DFT results

Formula  Symmetry  Case  Theory  Remark  Result
(110) ordered Mg₀.₅Hg₀.₅Se surface  No. 122  10.6 Å thick layer  TASK  -  ionisation energy 6.08 eV
Sn₂IrRhBa  No. 119  -  HSE06  -  DOS within ~0.4 eV of E_F 0.292 states/eV per atom
WNb₂Si₄Ge₂  No. 5  -  r2SCAN  -  average bond length from Si to its 14 closest atoms 2.859 Å; average bond length from Ge to its 14 closest atoms 2.867 Å
(010) ZrSc₄N₅ surface  No. 71  8.9 Å thick layer  HSE06  doubtful  work function 2.17 eV
Ca2ZnNAs  P21/m  (100) surface, 6.3 Å film  r2SCAN  -  mean distance to the closest neighbouring atom 2.246 Å; distance between the top and bottom atomic planes of the slab 4.079 Å; closest atom–atom distance 1.915 Å
Ga₄PAs₂Sb  No. 111  point defect Oᵢ⁰, supercell size: 32 atoms  DD-r2SCANH  -  calculated maximum bandgap in the neighbourhood of the Fermi energy 1.014 eV; calculated occupied-unoccupied gap 1.014 eV
(100) alpha-cristobalite germanium oxide surface  -  5.0 Å thick layer  HSE06  -  ionisation energy 9.55 eV
Cr5Fe3  Cmmm  (010) surface, 9.9 Å film  EV93  doubtful  magnetization M 0.97 μ_B/atom
Pd₃TiSr₂As₄  No. 115  -  HSE06  -  DOS within ~0.4 eV of E_F 0.320 states/eV per atom
ReNa₂I₆  No. 162  -  BEEF-vdW  not the ground state; doubtful  m_e* 1.05 m_0
In₃Te₄  No. 215  point defect Sn(In), site fraction 1/12  r2SCAN  -  DOS within ~0.4 eV of E_F 0.430 states/eV per atom
VAuAg₂Te₄  No. 111  -  PBEsol  doubtful  m_e* 2.90 m_0
InGaBAs3  Imm2  -  HSE06  -  calculated maximum bandgap in the neighbourhood of the Fermi energy 0.709 eV; calculated occupied-unoccupied gap 0.709 eV
ZnZr₄Hf  No. 123  -  MACE-MPA-0 (machine-learned potential)  -  VRH shear modulus G 28.70 GPa; Young's modulus E in the Hill approximation 78.17 GPa; elastic stiffness c11 132.8 GPa; elastic stiffness c12 56.16 GPa; elastic stiffness c13 90.61 GPa; elastic stiffness c33 109.1 GPa
AsSeCl  P3m1  sheet, 1 layer  rev-vdW-DF2  -  m_e* 0.20 m_0
(11-20) ordered AlP₀.₅As₀.₅ surface  No. 166  3.6 Å thick layer  HSE06  doubtful: it includes the strain energy of another functional's geometry  γ_surf 0.48 J/m²
Ca₂SrTeO₆  No. 148  -  r2SCAN  -  unit cell dimension a 5.923 Å; c 14.11 Å
La₂MgP₂  -  (100)-oriented film, ~12 Å thick, indexed on the ordered crystal's axes, outermost La replaced by Sc  HSE06  -  DOS within ~0.2 eV of E_F 0.413 states/eV per atom
ordered Cd₀.₅Hg₀.₅S  No. 122  -  M06-HF  -  calculated maximum bandgap in the neighbourhood of the Fermi energy 5.695 eV; calculated occupied-unoccupied gap 5.695 eV
CdZn₂HgS₄  No. 6  -  PBEsol  -  V/N 22.1 Å³/atom
VCr3  Cmcm  (001) surface, 4.0 Å film  r2SCAN+rVV10  -  DOS within ~0.2 eV of E_F 1.298 states/eV per atom
ZnHg₂Cd₅S₈  No. 8  point defect Va(Cd)⁰ (site 3 of 5), supercell size: 48 atoms  PBEsol  doubtful: the moment doesn't fit the electron count, so bands are partly filled on this k-mesh  net magnetic moment of the simulation cell (spin only) 0.724 μB; maximum local spin moment 0.103 μB
(010) BaCs₂I₄ surface  No. 12  12.7 Å thick layer  HISS  -  calculated band-gap energy 4.46 eV
TaCrB4  P6/mmm  (11-20) surface, 4.6 Å film  HSE06  doubtful: it includes the strain energy of another functional's geometry  γ_surf 3.51 J/m²
(110) BaCaCdAsBi surface  No. 36  8.9 Å thick layer  PBEsol  -  ionisation energy 3.33 eV
Mg6Ti11BiO30  P1  -  r2SCAN+D3(BJ)  -  maximum local spin moment 0.154 μB
HgAg₂SiSe₃Te  No. 8  -  PBEsol  -  incompressibility 47 GPa
Al₅Ni₂Co₂Ru  No. 8  point defect Zn(Co) (14-fold site), site fraction 1/6  PBEsol  -  DOS within ~0.4 eV of E_F 0.477 states/eV per atom; DOS spin polarization near E_F -4.33 %; net magnetic moment of the simulation cell (spin only) 2.684 μB; maximum local spin moment 0.539 μB
Zn₃Ti₃N  No. 227  point defect Hf(Ti), site fraction 1/12  r2SCAN  -  substitution energy 0.13 eV
Al₆GaP₂As₅  No. 44  point defect Va(Al)⁰ (site 1 of 6), pure-element reservoirs, 28-atom supercell  r2SCAN+SOC  doubtful: it includes the strain energy of another functional's geometry  E_form 3.96 eV
Co₂Fe₈Si  No. 12  -  r2SCAN+rVV10  -  E_f -0.13 eV/atom
CdCu₂GeSe₂Te₂  No. 42  point defect Bi(Te), site fraction 1/8  vdW-DF3-opt2  -  DOS within ~0.4 eV of E_F 0.215 states/eV per atom